Calculated properties

In the lab, BiTaO4 (phase not stated) shows a density of 9.149 g/cm³ (from XRD lattice parameters). Calculations on BiTaO<sub>4</sub> in #8 with HSE06 yield a lattice constant a of 11.82 Å, a unit-cell parameter b of 3.921 Å, a lattice constant c of 3.977 Å, a mass density of 8.209 g/cm³, a ⟨d<sub>NN</sub>⟩ of 1.959 Å and an angle β between the conventional lattice vectors a and c of 94.77 °.